DFT results

Within r2SCAN+rVV10 shifted to the HSE06 gap, KNa2NpI6 (R3) is found to have a photon energy hν at the 1 per micron onset of direct absorption of 4.63 eV, a calculated blueshift of the absorption onset from the bandgap of 1.02 eV, a photon energy hν at the 10 per micron onset of direct absorption of 4.76 eV, a 589 nm absorption coefficient due to k-conserving transitions of 0.00 per μm and a maximum theoretical PV efficiency for a 0.5-micrometer-thick absorber (direct absorption only) of 0.1 %.
Within r2SCAN+U+rVV10 shifted to the HSE06 gap, Cs3Cr2Br9 (No. 194) is found to have a photon energy hν at the 1 per micron onset of direct absorption of 3.15 eV, a calculated blueshift of the absorption onset from the bandgap of 0.19 eV, a photon energy hν at the 10 per micron onset of direct absorption of 3.32 eV, a 589 nm absorption coefficient due to k-conserving transitions of 0.00 per μm and a maximum theoretical PV efficiency for a 0.5-micrometer-thick absorber (direct absorption only) of 3.0 %.